HSE06 hybrid DFT run on zinc-blende GaAs (space group F-43m), Ti on Ga's site, net spin 1 μB at charge 0 and 2 μB at charge -1 finished: transition level above valence band (0/-1) = 1.16 eV, transition level below conduction band (0/-1) = 0.19 eV; vs lab value: GaAs (F-43m): defect level above the valence band 1.29 eV (for Ti, acceptor (-/0), substitutional on cation site)